DFT results

Within PBEsol+U, rhombohedral Co$_{4}$P$_{4}$SeS$_{3}$ [R3] is found to have an isotropic aggregate V$_{P}$ of 7.726 km/s, an isotropic aggregate V$_{S}$ of 4.814 km/s and a Debye temperature (elastic) of 669.1 K.
Within GGA-PBEsol, monoclinic ordered Ta$_{0.75}$Nb$_{0.25}$Ga [Cm] is found to have an isotropic aggregate V$_{P}$ of 4.926 km/s, an isotropic aggregate V$_{S}$ of 2.591 km/s and a Debye temperature (elastic) of 342.3 K.
Within GGA-PBEsol, orthorhombic AlIn$_{2}$As$_{3}$ [C222$_{1}$] is found to have an isotropic aggregate V$_{P}$ of 4.469 km/s, an isotropic aggregate V$_{S}$ of 2.450 km/s and a Debye temperature (elastic) of 273.8 K.
cubic ordered SrTe$_{0.25}$S$_{0.75}$ [Pm$\bar{3}$m] was studied in GGA-PBEsol, where its isotropic aggregate V$_{P}$ equals 4.610 km/s, its isotropic aggregate V$_{S}$ equals 2.712 km/s and its Debye temperature (elastic) equals 290.3 K.
HfZr3N4 [Pm-3m] was studied in PET-OMat-S (machine-learned potential), where its isotropic aggregate V$_{P}$ equals 6.899 km/s, its isotropic aggregate V$_{S}$ equals 3.862 km/s and its Debye temperature (elastic) equals 558.8 K.
Within PET-OMat-S (machine-learned potential), cubic TaRuBa$_{2}$O$_{6}$ [Fm$\bar{3}$m] is found to have an isotropic aggregate V$_{P}$ of 5.814 km/s, an isotropic aggregate V$_{S}$ of 3.165 km/s and a Debye temperature (elastic) of 439.6 K.
cubic AlMoTi$_{2}$ [Fm$\bar{3}$m] was studied in PET-OMAD-S (machine-learned potential), where its isotropic aggregate V$_{P}$ equals 5.986 km/s, its isotropic aggregate V$_{S}$ equals 2.821 km/s and its Debye temperature (elastic) equals 379.8 K.
Within PET-OMat-S (machine-learned potential), cubic VMo [Pm$\bar{3}$m] is found to have an isotropic aggregate V$_{P}$ of 5.780 km/s, an isotropic aggregate V$_{S}$ of 2.370 km/s and a Debye temperature (elastic) of 327.8 K.
TaNbMn [Imma] was studied in GGA-PBEsol, where its isotropic aggregate V$_{P}$ equals 5.073 km/s, its isotropic aggregate V$_{S}$ equals 2.369 km/s and its Debye temperature (elastic) equals 318.4 K.
cubic Ru$_{2}$AlSc [Fm$\bar{3}$m] was studied in GGA-PBEsol, where its isotropic aggregate V$_{P}$ equals 6.037 km/s, its isotropic aggregate V$_{S}$ equals 3.135 km/s and its Debye temperature (elastic) equals 428.4 K.
monoclinic PbSn$_{2}$O$_{6}$ [Cm] was studied in HSE, where its isotropic aggregate V$_{P}$ equals 5.115 km/s, its isotropic aggregate V$_{S}$ equals 2.580 km/s and its Debye temperature (elastic) equals 363.3 K.
Within GGA-PBEsol, trigonal Sn$_{2}$Ge$_{7}$Si$_{3}$ [P3m1] is found to have an isotropic aggregate V$_{P}$ of 5.055 km/s, an isotropic aggregate V$_{S}$ of 3.007 km/s and a Debye temperature (elastic) of 344.2 K.
HfGaSi [Imma] was studied in GGA-PBEsol, where its isotropic aggregate V$_{P}$ equals 4.198 km/s, its isotropic aggregate V$_{S}$ equals 1.851 km/s and its Debye temperature (elastic) equals 247.6 K.
Within GGA-PBEsol, hexagonal AgNiBa$_{2}$As$_{2}$ [P$\bar{6}$m2] is found to have an isotropic aggregate V$_{P}$ of 3.917 km/s, an isotropic aggregate V$_{S}$ of 2.142 km/s and a Debye temperature (elastic) of 242.9 K.
Within MACE-MPA-0 (machine-learned potential), cubic PdFe$_{4}$Nb [F$\bar{4}$3m] is found to have an isotropic aggregate V$_{P}$ of 5.875 km/s, an isotropic aggregate V$_{S}$ of 3.152 km/s and a Debye temperature (elastic) of 443.4 K.
Within MACE-MPA-0 (machine-learned potential), cubic PdFe$_{4}$Cr [F$\bar{4}$3m] is found to have an isotropic aggregate V$_{P}$ of 6.187 km/s, an isotropic aggregate V$_{S}$ of 3.345 km/s and a Debye temperature (elastic) of 477.6 K.